Computed values

C<sub>2</sub>HfTaV (space group #160)
functional: MACE-MPA-0 (machine-learned potential)
remark: without LO-TO splitting
highest phonon wavenumber at q = 0 (without LO–TO splitting): 603 cm^-1

Ag<sub>3</sub>Al<sub>2</sub>Cu<sub>2</sub> (space group #160)
functional: PET-MAD-S 1.6 (machine-learned potential)
remark: without LO-TO splitting
highest phonon wavenumber at q = 0 (without LO–TO splitting): 300 cm^-1

HgNaSe (space group #12)
functional: PET-OMat-S (machine-learned potential)
remark: without LO-TO splitting
highest phonon wavenumber at q = 0 (without LO–TO splitting): 224 cm^-1

CoHfSi<sub>2</sub>Zr (space group #12)
functional: PET-OMat-S (machine-learned potential)
remark: without LO-TO splitting
highest phonon wavenumber at q = 0 (without LO–TO splitting): 414 cm^-1

Hf4TiSSe9 (space group Cm)
functional: PET-OMAD-S+D3(BJ) (machine-learned potential)
remark: without LO-TO splitting
highest phonon wavenumber at q = 0 (without LO–TO splitting): 316 cm^-1

Au6Sn2Bi (space group C2/c)
functional: PBEsol
remark: without LO-TO splitting
highest phonon wavenumber at q = 0 (without LO–TO splitting): 156 cm^-1

Au<sub>4</sub>GaSc<sub>2</sub>Zn (space group #166)
functional: PBEsol
remark: without LO-TO splitting
highest phonon wavenumber at q = 0 (without LO–TO splitting): 225 cm^-1

FeBi2SnO6 (space group P21/c)
functional: SevenNet-0 (machine-learned potential)
remark: without LO-TO splitting
highest phonon wavenumber at q = 0 (without LO–TO splitting): 561 cm^-1

Au<sub>3</sub>BiSn<sub>3</sub> (space group #148)
functional: PBEsol
remark: without LO-TO splitting
highest phonon wavenumber at q = 0 (without LO–TO splitting): 148 cm^-1

Pt<sub>5</sub>Rh<sub>4</sub>Zn (space group #123)
functional: PBEsol
remark: without LO-TO splitting
highest phonon wavenumber at q = 0 (without LO–TO splitting): 223 cm^-1

AgSb<sub>4</sub>Sn<sub>5</sub> (space group #139)
functional: PBEsol
remark: without LO-TO splitting
highest phonon wavenumber at q = 0 (without LO–TO splitting): 142 cm^-1

BrCl<sub>5</sub>Cs<sub>2</sub>Ge (space group #107)
functional: PBEsol
remark: without LO-TO splitting
highest phonon wavenumber at q = 0 (without LO–TO splitting): 296 cm^-1